Computed values

Si(OEt)4 adsorbed on α-cristobalite SiO2(101) with 4.9 Si-CH3 per nm², coverage 0.61 per nm², intact by RPBE-D3//r2SCAN+rVV10 (remark: not checked against measurements) -> adsorption energy, defined as E(adsorbate/surface) − E(surface) − E(free adsorbate) -0.65 eV